Computed values

RPBE+D3 gives zinc-blende GaP (F-43m) (+2.4% biaxial strain in the (001) plane) a m$_{e}$* of 0.10 m_0. Experiment gives GaP (F-43m) an electron mass of 0.25 m_e (n-type, cyclotron mass, B along [100], pulsed-field cyclotron resonance).

rev-vdW-DF2 gives monoclinic ordered SnS$_{0.25}$Se$_{0.75}$ (Pm) (at 2 GPa) a m$_{e}$* of 0.18 m_0.

DFT-PBEsol predicts that cubic perovskite YAlO$_{3}$ has a m$_{e}$* of 0.46 m_0.

DFT (LDA) predicts that double perovskite Sr$_{2}$MgWO$_{6}$ (I4/m) (+0.5% uniaxial strain along [001]) has a m$_{e}$* of 1.13 m_0.

DFT-PBEsol gives trigonal ordered Ge$_{0.25}$Si$_{0.75}$ (P3m1) (at 2 GPa) (remark: doubtful: the gap is so narrow that the bands may be inverted) a m$_{e}$* of 0.27 m_0.

DFT-PBE predicts that monoclinic SnO$_{2}$ (C2/c) has a m$_{e}$* of 0.29 m_0. In experiments on SnO2 (rutile, P42/mnm), the electron mass is 0.24 m_e.

PBE+D3(BJ) predicts that BeCd4Zn3Te8 (Pm) (-2% biaxial strain in the (100) plane) has a m$_{e}$* of 0.12 m_0.

DFT-PBEsol gives orthorhombic Sr$_{3}$SnTi$_{2}$O$_{9}$ (Cmmm) (remark: doubtful) a m$_{e}$* of 1.46 m_0.

DFT-r2SCAN predicts that orthorhombic CsLuTi$_{2}$O$_{6}$ (Amm2) (at 1.5 GPa) has a m$_{e}$* of 1.71 m_0.

DFT-PBEsol predicts that In5GaP6 (P-4m2) has a m$_{e}$* of 0.06 m_0.

DFT-r2SCAN gives monoclinic ordered Sn$_{0.75}$Si$_{0.25}$O$_{2}$ (P2/m) (at 10 GPa) a m$_{e}$* of 0.27 m_0.

mBJ predicts that rhombohedral ScYAl$_{2}$O$_{6}$ (R3) (remark: doubtful) has a m$_{e}$* of 7.62 m_0.